DFT results

Hf2ZrS6 (C2/m) (biaxially strained by +3% in the (001) plane) was studied in PBE+D3(BJ), where its hole effective mass (harmonic mean over directions) equals 0.685 mₑ, its strain energy per atom equals 18.69 meV per atom and its average in-plane stress (tensile positive) equals 4.492 GPa.

Within GGA-PBE, a 2D form of HfZrS4 (biaxial in-plane strain ε = +3%) is found to have a hole effective mass (harmonic mean over directions) of 0.278 mₑ, a strain energy per atom of 19.39 meV per atom and a mean in-plane 2D stress (positive = tensile) of 2.513 N/m.

A 2D form of In3GaSe3S (biaxial in-plane strain ε = -1.2%) was studied in revPBE+D3(BJ), where its hole effective mass (harmonic mean over directions) equals 0.300 mₑ.

Ge3Si3N8 (R3) (-0.75% uniaxial strain along [0001]) was studied in GGA-PBE, where its hole effective mass (harmonic mean over directions) equals 1.436 mₑ, its strain energy per atom equals 0.830 meV per atom and its applied uniaxial stress (σ > 0 for tension) equals -3.150 GPa.